DFT results

PBEsol gives the band of the Ru-C stretch of CH2 bonded to C and Ru (mixed with the skeletal bend at C bonded to three C and Ru; 2 modes per cell) at the reacting site after the step O-H* + Ru(EtCp)(dmpd) → O-Ru(dmpd)* + EtCpH (dmpd = 2,4-dimethylpentadienyl) on α-cristobalite SiO2(101) surface with 4.9 single silanol groups per nm² (in-plane cell area of 1.6 nm²) (remark: not checked against measurements; the product may have lower forms; rough, from few k-points) an infrared intensity per cell, sum of the two in-plane polarizations of 3.5 km/mol.